Calculated properties

[DFT-r2SCAN] HfSiO4 in I41/amd, F on O's site next to Ti on Hf's site, charge -1, Cs symmetry, local vibrational mode: the only one, mainly a stretch of Si-F, in a phonon gap (remark: its lab check passed, but had no case like this): change in harmonic wavenumber when one silicon-28 atom 1.64 Å from the defect's fluorine is replaced by silicon-30 = -9.5 cm^-1
[r2SCAN on HSE06 geometries] HfO4Zr in Pc, No. 7, complex of an Al atom occupying a Zr lattice site and an Al atom occupying a Zr lattice site, polar orthorhombic phase, Hf and Zr in alternate (001) planes, charge -1, spin 1/2, about C1 symmetry, nucleus: O with 1 Al at 1.87 Å and 1 Hf at 2.21 Å, with the most spin (remark: this charge is never the stable one; in a test radical the isotropic part was over 25% off the all-electron value): ¹⁷O Fermi contact term = -91.3 MHz, uniaxial hyperfine constant b of the oxygen-17 nucleus (A∥ = a + 2b) = -110 MHz
[RPBE//r2SCAN+rVV10] chlorinated monoclinic HfO2(-111) surface at a Cl coverage of 9.2 nm⁻², reaction Hf(dmae)2* + Cl* + Hdmae(g) → Hf(dmae)3* + HCl(g) (dmae = 2-dimethylaminoethoxide) at a top Hf atom (originally bonded to 4 O and 3 Cl), surface area of 1.31 nm² per cell (remark: not checked against measurements; includes the strain of a crowded layer; may include a rearrangement of the surface): energy of reaction for ligand uptake = 0.84 eV
[r2SCAN+rVV10] one Ar atom on free-standing monolayer 1H-WSe2 with one Se vacancy in the upper face, at the transition state for passing through (remark: bonds of the sheet break open; new bonds form within the sheet): sheet deformation energy = 6.46 eV, total magnetic moment = 0.00 μB
[optB88-vdW//rev-vdW-DF2] SiBr3CH3(a) → SiBr2CH3(a) + Br(a) on the Si-terminated (110) face of Mo5Si3 (remark: the same calculation in rev-vdW-DF2 missed its lab check; an adsorbed state has a lower form, perhaps behind a barrier; DFT didn't follow the whole path): E_TS − E_IS, with the adsorbed reactant as initial state = 0.41 eV
[rev-vdW-DF2] bare TiN(100), ordered monolayer of the thiol C7H8S (R-SH → RS* + ½ H2, R = benzyl) (remark: this kind of calculation missed its lab check): packing density with the lowest energy per molecule among 3.2, 3.74 and 4.48 = 3.74 molecules/nm²
[DFT-r2SCAN] BN in F-43m, interstitial B, net spin 1 μB at charge +2 and 0 μB at charge +1 (remark: one charge is never the lowest (negative U); such values missed their lab check): relaxation energy in charge state +2, from the equilibrium geometry of charge state +1 = 1.13 eV, relaxation energy in charge state +1, from the equilibrium geometry of charge state +2 = 2.59 eV
[RPBE + transition-state theory with a kT/h prefactor] an O vacancy near the interface of amorphous SiO2 on monolayer MoS2, 4.5 Å into the amorphous SiO2 from interface 1, total charge 0, reaction: Si-Si + H2 → Si-H + H-Si (remark: one path at one site in one model; may include a change elsewhere in the stack; not checked against measurements): log10 of the ZPE-corrected forward rate constant in s⁻¹ at 125 °C = -23.6, log10 of the ZPE-corrected forward rate constant in s⁻¹ at 400 °C = -8.4, log10 of the ZPE-corrected reverse rate constant in s⁻¹ at 125 °C = -21.2, log10 of the ZPE-corrected reverse rate constant in s⁻¹ at 400 °C = -7.0
[RPBE] O vacancy near the interface of orthorhombic Hf0.5Zr0.5O2(100) on amorphous Al2O3, 5.9 Å into the orthorhombic Hf0.5Zr0.5O2 from interface 1, total charge 0, reaction: among the atoms of the O vacancy + H2, a step that breaks Zr-H and Hf-H and forms Hf-H (remark: one path at one site in one model; a more direct path may be much lower; the start was held apart, and is no minimum; a doubtful saddle; no saddle lies above both ends; not checked against measurements): forward energy barrier = 0.00 eV
[transition-state theory with Eckart tunneling on r2SCAN-D4//ωB97X-D3(BJ)] Ta(CH3O)5 + HCl → Ta(CH3O)4Cl + CH3OH (gas-phase protonolysis) (remark: the same calculation in ωB97M-V missed its lab check on rates; overstated, as the saddle lies below the reactants): decadic logarithm of the reaction rate constant in cm³ per molecule per second at 100 °C in the high-pressure limit = -9.6, decadic logarithm of the reaction rate constant in cm³ per molecule per second at 200 °C in the high-pressure limit = -10.2, decadic logarithm of the reaction rate constant in cm³ per molecule per second at 300 °C in the high-pressure limit = -10.7, decadic logarithm of the reaction rate constant in cm³ per molecule per second at 400 °C in the high-pressure limit = -11.2
[DFT-r2SCAN] bare MgO(100), one impact of a neutral 25 eV Ar atom, incident along the normal, aimed at a point 0.1 Å from the middle of the widest gap between the top atoms, on a line that passes 1.40 Å from O at the top and 1.45 Å from Mg at the top, slab at 0 K, at the moment of the greatest force on the projectile (remark: not checked against measurements; one trajectory, not a mean): P.E. w.r.t. the resting slab and a non-interacting projectile = 11.63 eV
[PW6B95-D3(BJ)//ωB97X-D3(BJ)] post-reactive complex for MoCl5 + Al(C2H5)3 → Mo(C2H5)Cl4 + Al(C2H5)2Cl (ligand exchange, gas phase), calculated as a doublet (remark: not checked against measurements): H − H(separated reactants) at 298 K = -196.8 kJ/mol